Simulation summary

crystal & system & theory & remark & result \\
\hline
InGaZnO4 & recoiling O atom, layered, Ga/Zn-ordered structure, axes b < a < c, bonded to 1 Ga and 3 In, 182-atom cell at 0 K, kicked along [-1 0.76 0.51], 20° from pointing at a bonded neighbour, on a line that passes 0.8 Å from the In atom 2.1 Å ahead, one trajectory after a recoil of 29.7 eV & r²SCAN molecular dynamics & may be off, as a trajectory didn't conserve energy well; may depend on the k-points and the cell's size & ΔE$_{pot}$ at 312.67 fs (relative to the pristine crystal) 13.65 eV; ΔE$_{pot}$ at 470.16 fs (relative to the pristine crystal) 11.70 eV; ΔE$_{pot}$ at 702.66 fs (relative to the pristine crystal) 9.12 eV \\
rhombohedral LaAlO$_3$ & vanadium substituting for Al, ground-state configuration in each charge state & DD-r²SCAN & rough, as the host's stress is far from linear; not checked against measurements & lowest principal elastic dipole moment at charge +2 and E$_F$ = E$_v$ (positive sign: defect expands the lattice) 2.9 eV; middle eigenvalue of the elastic dipole tensor, charge state +2, E$_F$ at the valence band maximum (positive for lattice expansion) 2.9 eV; largest principal value of the elastic dipole tensor in charge state +2 with the Fermi level at the VBM (positive for lattice expansion) 3.2 eV \\